SevenNet-0 (machine-learned potential) predicts that neutral Va_F in sodium hexafluorostannate (P-31m) (supercell size: 27 atoms, reference: pure elements) has an E_f of 4.1 eV. PBEsol gives neutral N_i in Ba2Mg6Ge3 (P31m) (supercell size: 33 atoms, reference: pure elements) an E_f of -1.1 eV. r2SCAN predicts that a neutral Rh vacancy (site 1 of 2) in Ti2MnFeRh2Al2 (P-4m2) (32-atom cell, from the pure elements) (remark: doubtful) has an E_f of 3.3 eV. PBEsol gives a neutral Hg-on-Te antisite (site 6 of 7) in Cd5Hg2Te7 (Cm) (42-atom cell, from the pure elements) an E_f of 2.5 eV. PBEsol gives neutral Va_S (site 1 of 2) in SrCu2GeS4 (P3_221) (supercell size: 24 atoms, reference: pure elements) an E_f of 2.0 eV. r2SCAN predicts that neutral Va_Ga (site 1 of 2) in Ga3AlP2Sb2 (Amm2) (supercell size: 32 atoms, reference: pure elements) has an E_f of 2.6 eV. r2SCAN+D4 predicts that neutral Va_As (site 3 of 8) in GaAl3As4 (Cm) (supercell size: 32 atoms, reference: pure elements) has an E_f of 4.3 eV. PBEsol predicts that a neutral In vacancy (site 1 of 3) in Sc3In5 (Cmmm) (32-atom cell, Sc-rich) has an E_f of 0.4 eV. PBEsol gives neutral Va_Y (next to 4 Mg and 8 Y) in CaMgY2 (P4mm) (supercell size: 32 atoms, reference: pure elements) an E_f of 2.0 eV. vdW-DF2 predicts that neutral Va_Mg (next to 10 Mg) in SrMg11Ni (P-1) (supercell size: 26 atoms, reference: pure elements) has an E_f of 0.5 eV. r2SCAN+D4 predicts that neutral Al_i in Ba3AlN3 (P6_3/m) (supercell size: 42 atoms, reference: pure elements) has an E_f of -0.1 eV. r2SCAN predicts that a neutral I vacancy in AgCu2I4 (P-42m) (28-atom cell, from the pure elements) has an E_f of 1.2 eV. r2SCAN gives a neutral Co vacancy in CoAgCu3 (R3m) (35-atom cell, from the pure elements) an E_f of 1.4 eV. r2SCAN gives neutral Va_Sc (next to 4 Au and 4 Pt) in Sc4PtAu3 (Pmmm) (supercell size: 32 atoms, reference: pure elements) an E_f of 1.4 eV. PET-OMAD-S (machine-learned potential) gives a neutral Pt vacancy (site 4 of 4) in YPt9Ga2 (P4/mmm) (24-atom cell, from the pure elements) an E_f of 1.3 eV. PBEsol gives a neutral Mg-on-Sc antisite in MgSc2CSb (P4/mmm) (30-atom cell, from the pure elements) an E_f of 1.0 eV.